First-principles data

According to r²SCAN+rVV10, C13H9N5O2 (P-1) has a nearest-neighbour C–H distance of 1.08 Å, a nearest-neighbour O–N distance of 1.23 Å, a N–N nearest-neighbor distance of 1.30 Å and a nearest-neighbour C–N distance of 1.33 Å. According to r²SCAN, orthorhombic ScRuCuZn (Pmmm, No. 47) has an average volume per atom of 14.4 Å3/atom.